Simulation summary

## orthorhombic CaMgCu (Pbcm, No. 57), Al replacing Mg (Al_Mg), 1 in 8
LDA results
DOS within ~0.4 eV of EF: 0.513 states/eV per atom

## La4Si2Sb (I-42d), Ge substituting for Si, 1 in 8
PBEsol results
DOS within ~0.4 eV of EF: 0.703 states/eV per atom